{"formula": "adsorbed O2 on α-quartz SiO2(0001) carrying 9.7 F per square nanometre", "case": "adsorbed as the whole molecule, 0.70 per square nanometre", "xc": "r²SCAN+rVV10", "remark": "not checked against measurements", "adsorbate binding energy E_b (more negative = stronger binding) [eV]": -0.13}